Compound  Method  r(Nb···F) of the scissile bond in the transition structure [Å]  F-Si separation at the saddle point for the nascent bond [Å]  ν‡ (magnitude of the imaginary frequency, fixed slab) [cm⁻¹]  net Bader charge of the adsorbate at the transition state [e]  Zero-point energy contribution to the forward activation barrier [eV]
reaction NbF₅* + Si* → NbF₄* + SiF* on Si-terminated NbSi₂(10-12)  rev-vdW-DF2  2.02  2.27  132  -1.17  -0.02